First-principles data

HSE06 on r²SCAN geometries predicts that an O atom (bonded to 1 In and 2 Ga at 1.84 to 2.20 Å) in low-density amorphous InGaZnO4 (5.53 g/cm³) (non-defective cell, melt-quench realization 8) (remark: such values missed their lab check; a learned potential made the glass) has a quadrupole coupling C_Q of ¹⁷O of 6.09 MHz.
LAK on r²SCAN geometries gives an O atom (bonded to 3 In and 1 Zn; 3.13 Å from the defect) at an O vacancy holding one H (charge -1; as H on metal; the missing O was bonded to 2 In, 1 Ga and 1 Zn; nearest metals In at 1.8 Å, In at 1.9 Å, In at 2.7 Å, In at 3.3 Å and Ga at 3.6 Å) in a-InGaZnO (In:Ga:Zn = 5:1:3) (remark: such values missed their lab check; a learned potential made the glass; it may ionize in a larger cell; metals trap two of the electrons, and in HSE06 such forms are almost never as stable as charge +1) a quadrupole coupling C_Q of ¹⁷O of 2.14 MHz.
HSE06 on r²SCAN geometries predicts that an O atom (bonded to 2 In and 1 Ga; 3.01 Å from the defect) at an O vacancy (charge 0; the missing O was bonded to 2 In and 2 Zn; nearest metals Zn at 1.6 Å, Zn at 1.9 Å, In at 2.1 Å, In at 2.5 Å and Ga at 3.4 Å) in a-InGaZnO (In:Ga:Zn = 2:1:1) (remark: such values missed their lab check; a learned potential made the glass) has a quadrupole coupling C_Q of ¹⁷O of 4.90 MHz.
HSE06 on r²SCAN geometries gives an O atom (bonded to 3 Ga and 1 Zn; 3.66 Å from the defect) at interstitial H (charge -1; as a hydroxyl; nearest metals Zn at 2.5 Å, Ga at 2.6 Å, In at 2.8 Å, In at 2.9 Å and In at 3.0 Å) in a-InGaZnO (In:Ga:Zn = 2:3:1) (remark: such values missed their lab check; a learned potential made the glass; metals trap two of the electrons, and in HSE06 such forms are almost never as stable as charge +1; includes a lasting rearrangement of the glass) a quadrupole coupling C_Q of ¹⁷O of -2.38 MHz.
HSE06 on r²SCAN geometries gives an O atom (bonded to 2 In and 2 Zn; 3.57 Å from the defect) at an O vacancy holding one H (charge +1; as H on metal; the missing O was bonded to 2 In and 2 Zn; nearest metals Zn at 1.8 Å, In at 2.1 Å, In at 2.3 Å, Zn at 2.5 Å and In at 3.1 Å) in amorphous In-Ga-Zn oxide (In:Ga:Zn = 1:1:2) (remark: such values missed their lab check; a learned potential made the glass) a quadrupole coupling C_Q of ¹⁷O of -1.73 MHz.
LAK on r²SCAN geometries gives an O atom (bonded to 2 Ga and 1 Zn at 1.83 to 1.99 Å) (the lower in coupling of 2 such) in Ga-Zn-O in the amorphous phase (Ga:Zn at. ratio 5:1) (non-defective cell, melt-quench realization 2) (remark: such values missed their lab check; a learned potential made the glass) a quadrupole coupling C_Q of ¹⁷O of 4.02 MHz.
r²SCAN with semicore states gives an O atom (bonded to 3 Ga at 1.84 to 1.91 Å) in amorphous In-Ga-Zn oxide (In:Ga:Zn = 1:3:2) (defect-free, quenched sample 2) (remark: such values missed their lab check; a learned potential made the glass) a quadrupole coupling C_Q of ¹⁷O of 5.21 MHz.
LAK on r²SCAN geometries predicts that an O atom (bonded to 1 In, 1 Ga and 1 Zn; 3.30 Å from the defect) at an O vacancy (charge 0; the missing O was bonded to 2 In and 2 Zn; nearest metals In at 1.8 Å, Zn at 2.0 Å, Zn at 2.1 Å, In at 2.4 Å and Zn at 3.2 Å) in a-InGaZnO (In:Ga:Zn = 3:1:1) (remark: such values missed their lab check; a learned potential made the glass) has a quadrupole coupling C_Q of ¹⁷O of -3.14 MHz.